DFT results

Task: estimate the r2SCAN result for a Si atom occupying a N lattice site (site 3 of 3) in Ga₈N₃P₃Sb₂ in P1 (substitution level 1/6).
Answer: mean distance between the dopant and its 4 nearest neighbours 2.402 angstrom and relative change in volume per atom 0.467 %

Task: estimate the HSE06 result for a Se atom occupying an O lattice site in ZnNaKO₂ in C2/c (25% Se doping).
Answer: mean distance between the dopant and its 4 nearest neighbours 2.875 angstrom and relative change in volume per atom 28.88 %

Task: estimate the PBEsol result for a Sn atom occupying a Si lattice site in SiC₂N₄ in Pn3̄m (12.5% Sn doping).
Answer: mean distance between the dopant and its 4 nearest neighbours 2.001 angstrom and relative change in volume per atom -1.978 %

Task: estimate the r2SCAN result for a Sb atom occupying a Te lattice site in silver indium telluride (AgInTe₂) in I4̄2d (substitution level 1/16).
Answer: mean distance between the dopant and its 4 nearest neighbours 2.765 angstrom and relative change in volume per atom -0.307 %

Task: estimate the HSE06 result for a Ga atom occupying a Si lattice site in silica (SiO₂) in R3̄ (16.7% Ga doping).
Answer: mean distance between the dopant and its 4 nearest neighbours 1.820 angstrom and relative change in volume per atom 3.004 %

Q: What does r2SCAN give for an Al atom occupying a vanadium lattice site in palmierite-type strontium orthovanadate (12.5% Al doping) (remark: doubtful: the cell's symmetry or starting geometry may have kept it from a lower structure)?
A: The mean distance between the dopant and its 4 nearest neighbours is 1.736 angstrom.

Task: estimate the r2SCAN result for a Bi atom occupying a Sb lattice site in chalcopyrite-type zinc tin antimonide (substitution level 1/16).
Answer: mean distance between the dopant and its 4 nearest neighbours 2.817 angstrom and relative change in volume per atom 0.724 %

Q: What does HSE06 give for a Re atom occupying a Li lattice site in alpha-lithium oxide (2.5% Re doping) (remark: doubtful: the result may have an error that comes from the set-up or the analysis)?
A: The mean distance between the dopant and its 4 nearest neighbours is 2.191 angstrom.

Task: estimate the r2SCAN result for a Cr atom occupying a Bi lattice site in bismuth oxyselenide (Bi₂O₂Se) in I4/mmm (substitution level 1/10) (remark: doubtful: the run may have ended in a false, metastable or unconverged electronic or spin state).
Answer: mean distance between the dopant and its 4 nearest neighbours 1.940 angstrom

Task: estimate the HSE06 result for Ir substituting for Al (4-fold site) in rhombohedral Al4C3 in R-3m (1 in 36) (remark: doubtful: a label or description may not fit the structure that was computed).
Answer: mean distance between the dopant and its 4 nearest neighbours 2.121 angstrom

Q: What does r2SCAN give for a Cl atom occupying a S lattice site in SnAg₂CaS₄ in I4̄2m (substitution level 1/16)?
A: The mean distance between the dopant and its 4 nearest neighbours is 2.892 angstrom and the relative change in volume per atom is -5.734 %.

Q: What does r2SCAN give for Au substituting for Zn (site 2 of 5) in Ca2Zn7Ga in P-4m2 (14.3% Au)?
A: The mean distance between the dopant and its 4 nearest neighbours is 2.573 angstrom and the relative change in volume per atom is 1.482 %.

Q: What does r2SCAN give for a Mo atom occupying a Cu lattice site in chalcopyrite copper aluminum ditelluride (substitution level 1/8) (remark: doubtful: a missing or small moment may come from starting with too little spin, or none)?
A: The mean distance between the dopant and its 4 nearest neighbours is 2.647 angstrom and the relative change in volume per atom is 1.217 %.

Task: estimate the HSE06 result for a Po atom occupying a Te lattice site in a sheet of TeSe₂ (substitution level 1/12).
Answer: mean distance between the dopant and its 4 nearest neighbours 2.886 angstrom

Task: estimate the r2SCAN result for a Ge atom occupying a W lattice site in scheelite-type barium tungstate (substitution level 1/4) (remark: doubtful: two programs disagree under PBEsol).
Answer: mean distance between the dopant and its 4 nearest neighbours 1.762 angstrom

Q: What does HSE06 give for a Bi atom occupying a Ge lattice site (site 2 of 3) in calcium metagermanate wollastonite (substitution level 1/6)?
A: The mean distance between the dopant and its 4 nearest neighbours is 2.118 angstrom and the relative change in volume per atom is 0.301 %.

Q: What does r2SCAN give for a N atom occupying a C lattice site (site 4 of 4) in GeSi₃C₃Sn in C2 (substitution level 1/12) (remark: doubtful: a label or description may not fit the structure that was computed)?
A: The mean distance between the dopant and its 4 nearest neighbours is 2.131 angstrom.

Q: What does r2SCAN give for a Cl atom occupying a Zn lattice site in ZnN₆ in C2 (12.5% Cl doping) (remark: doubtful: a label or description may not fit the structure that was computed)?
A: The mean distance between the dopant and its 4 nearest neighbours is 2.339 angstrom.

Q: What does r2SCAN give for a Na atom occupying an Ag lattice site in VAg₃Te₄ in P4̄3m (substitution level 1/12)?
A: The mean distance between the dopant and its 4 nearest neighbours is 2.942 angstrom and the relative change in volume per atom is 3.675 %.

Task: estimate the PBEsol result for a W atom occupying a Cd lattice site in cinnabar-type cadmium telluride (substitution level 1/12).
Answer: mean distance between the dopant and its 4 nearest neighbours 2.777 angstrom and relative change in volume per atom -5.885 %

Task: estimate the r2SCAN result for an Ir atom occupying a vanadium lattice site in tetragonal scheelite BVO in I4₁/a (substitution level 1/4).
Answer: mean distance between the dopant and its 4 nearest neighbours 1.925 angstrom

Q: What does r2SCAN give for Sn substituting for Al (site 1 of 5) in Ga2Al5P4Sb3 in R3m (5% Sn) (remark: doubtful: the k-mesh, or the interpolation on it, may be too coarse)?
A: The mean distance between the dopant and its 4 nearest neighbours is 2.581 angstrom.

Task: estimate the r2SCAN result for a Na atom occupying a Ge lattice site in germanium disulfide (GeS₂) in I4̄2d (substitution level 1/10).
Answer: mean distance between the dopant and its 4 nearest neighbours 2.859 angstrom and relative change in volume per atom 2.899 %

Q: What does r2SCAN give for a Ga atom occupying a Hg lattice site (4-fold site) in Cs₂H₂Hg₃OI₈ in P1 (substitution level 1/6)?
A: The mean distance between the dopant and its 4 nearest neighbours is 2.585 angstrom.